{"compound": "iron potassium selenide Fe₂KSe₂", "space_group": "I4/mmm", "method": "PBEsol", "density of electronic states g(E) within roughly 0.4 eV on either side of the Fermi level [states/eV per atom]": 0.635, "spin polarisation of the electronic states near the Fermi level [%]": 19.46, "max. atomic spin moment ms [μB]": 2.716}
{"compound": "intermetallic CaAg₂", "space_group": "P6/mmm", "method": "PBEsol", "density of electronic states g(E) within roughly 0.4 eV on either side of the Fermi level [states/eV per atom]": 0.395}
{"compound": "Sc4Hf2TlIn", "space_group": "P4/mmm", "system": "1 + 1 superlattice", "method": "TPSS", "density of electronic states g(E) within roughly 0.4 eV on either side of the Fermi level [states/eV per atom]": 1.002}
{"compound": "CsCl-type RuSi", "method": "HSE06", "density of electronic states g(E) within roughly 0.4 eV on either side of the Fermi level [states/eV per atom]": 0.093}
{"compound": "Zn₂Sn₂Ge₂P₂BiAs", "space_group": "P1", "system": "1/1 superlattice", "method": "rSCAN", "density of electronic states g(E) within roughly 0.4 eV on either side of the Fermi level [states/eV per atom]": 0.117}
{"compound": "zirconium ruthenium germanide ZrRu₂Ge₂", "space_group": "I4/mmm", "method": "rMS-RPBEl", "density of electronic states g(E) within roughly 0.4 eV on either side of the Fermi level [states/eV per atom]": 0.434}
{"compound": "hafnium titanium nitride HfTiN", "space_group": "P2/m", "method": "LDA", "density of electronic states g(E) within roughly 0.4 eV on either side of the Fermi level [states/eV per atom]": 0.715}
{"compound": "samarium cobalt germanide SmCoGe", "space_group": "P4/nmm", "method": "LDA", "density of electronic states g(E) within roughly 0.4 eV on either side of the Fermi level [states/eV per atom]": 3.340, "spin polarisation of the electronic states near the Fermi level [%]": 78.16, "max. atomic spin moment ms [μB]": 5.583}
{"compound": "Heusler Fe₂MnSi", "method": "PBEsol+SOC", "density of electronic states g(E) within roughly 0.4 eV on either side of the Fermi level [states/eV per atom]": 0.823, "max. atomic spin moment ms [μB]": 2.428, "largest orbital moment magnitude on any atom [μB]": 0.014}
{"compound": "barium tin lead oxide Ba₂SnPbO₆", "space_group": "P4/mmm", "system": "1/1 superlattice", "method": "LDA", "density of electronic states g(E) within roughly 0.4 eV on either side of the Fermi level [states/eV per atom]": 0.348}
{"compound": "Rh6FeIr", "space_group": "P-3m1", "system": "2 + 2 superlattice", "method": "r2SCAN", "density of electronic states g(E) within roughly 0.4 eV on either side of the Fermi level [states/eV per atom]": 1.114, "spin polarisation of the electronic states near the Fermi level [%]": 12.84, "max. atomic spin moment ms [μB]": 3.440}
{"compound": "intermetallic TaNbCo", "space_group": "P4/mbm", "system": "1/1 superlattice", "method": "HSE06", "density of electronic states g(E) within roughly 0.4 eV on either side of the Fermi level [states/eV per atom]": 0.662}